First-principles data

Formula, Case, Method, Remark, Impurity segregation energy at the most favourable site with respect to a substitutional lattice site in bulk IrAl (negative = exothermic) [eV]
Σ3 (111)[1-10] symmetric tilt CSL boundary in CsCl-type IrAl with Al substituted by Zn, one solute atom per 0.62 nm², DFT (r2SCAN), not checked against measurements, 0.25